Simulation summary

A (110) surface slab of FeCo (approx. thickness 8 Å, Al instead of the outermost Co) was studied in PBEsol, where its density of electronic states g(E) within roughly 0.2 eV on either side of the Fermi level equals 0.949 states/eV per atom, its near-E_F spin polarization equals -57.08 % and its max. atomic spin moment m_s equals 2.551 μB. Within PBEsol, MoSi2-type Au2Al(001) (13.1 Å thin film) is found to have a density of electronic states g(E) within roughly 0.2 eV on either side of the Fermi level of 0.273 states/eV per atom. CoPd(10-10) (R-3m, rhombohedral) (4.6 Å thin film) was studied in PBEsol, where its density of electronic states g(E) within roughly 0.2 eV on either side of the Fermi level equals 1.278 states/eV per atom, its near-E_F spin polarization equals -75.46 % and its max. atomic spin moment m_s equals 2.046 μB. Within PBE+rVV10L, a 2D form of Ti3SnS8 (P-3m1, trigonal) (1 layer thick) (remark: doubtful) is found to have a density of electronic states g(E) within roughly 0.2 eV on either side of the Fermi level of 0.075 states/eV per atom. Within PBE, TiMoC(11-20) (P3m1, trigonal) (4.5 Å thin film) is found to have a density of electronic states g(E) within roughly 0.2 eV on either side of the Fermi level of 0.855 states/eV per atom. The (11-20) surface of SnGeSb2 (R3m) (9.7 Å film) was studied in PBE (remark: doubtful), where its density of electronic states g(E) within roughly 0.2 eV on either side of the Fermi level equals 0.318 states/eV per atom. Within r2SCAN, a (010) surface slab of TiRuO4 (film thickness ca. 13 Å, Miller indices {110} in the underlying tetragonal lattice, S substitution at the outermost O positions) is found to have a density of electronic states g(E) within roughly 0.2 eV on either side of the Fermi level of 0.518 states/eV per atom, a near-E_F spin polarization of -12.36 % and a max. atomic spin moment m_s of 1.052 μB. A (010) surface slab of ordered Ba0.5Sr0.5Mg (thickness ≈ 8 Å, indices referred to the ordered cell) was studied in PBE, where its density of electronic states g(E) within roughly 0.2 eV on either side of the Fermi level equals 0.982 states/eV per atom. Within PBE, CuZn3(0001) (P63/mmc, hexagonal) (8.6 Å thin film) is found to have a density of electronic states g(E) within roughly 0.2 eV on either side of the Fermi level of 0.266 states/eV per atom. PbBi (P4/mmm, tetragonal) was studied in PBEsol, where its density of electronic states g(E) within roughly 0.2 eV on either side of the Fermi level equals 0.518 states/eV per atom and its avg. Fermi velocity v_F equals 11.47 10⁵ m/s. CoTe2(010) (Pnnm, orthorhombic) (18.6 Å thin film) was studied in PBEsol, where its density of electronic states g(E) within roughly 0.2 eV on either side of the Fermi level equals 0.573 states/eV per atom. The (11-20) surface of WC-type NbN (P-6m2) (7.4 Å film) was studied in LDA, where its density of electronic states g(E) within roughly 0.2 eV on either side of the Fermi level equals 0.589 states/eV per atom.